compound, system, theory, remark, mean Cl-Si ICOHP for added Cl bonded to 1 Si [eV], average covalent bond order ICOBI between Cl and Si for newly added Cl bonded to 1 Si
"Cl-covered Si(100) at 6.8 Cl atoms/nm², starting from the clean p(2×2) buckled-dimer surface", surface area of 1.18 nm² per cell, r²SCAN+rVV10, from a provisional projection, -7.25, 0.91
β-Si3N4 (10-10) facet taken from the bare state to a loading of 0.8 adsorbed HCl per nm², surface area of 1.32 nm² per cell, r²SCAN+rVV10, "a rebuilt layer, which a real surface needn't reach; from a provisional projection", -7.88, 0.89
"α-cristobalite SiO2(101) with 4.9 single silanols per nm², in which 1.2 OH per nm² have been replaced by Cl", surface area of 1.63 nm² per cell, r²SCAN+rVV10, from a provisional projection, -8.08, 0.89
"Si0.5Ge0.5(100), with OH on each dimer's Si and H on its Ge, on alternate sides of the row, after replacing 3.3 OH per nm² by Cl", surface area of 1.23 nm² per cell, r²SCAN+rVV10, from a provisional projection; one random arrangement of the alloy, -7.04, 0.89